* Ca4Ir2Ni2AlGa [C2, monoclinic]: hybrid DFT (HSE06) (remark: doubtful: it includes the strain energy of another functional's geometry) ΔH_f -0.46 eV atom⁻¹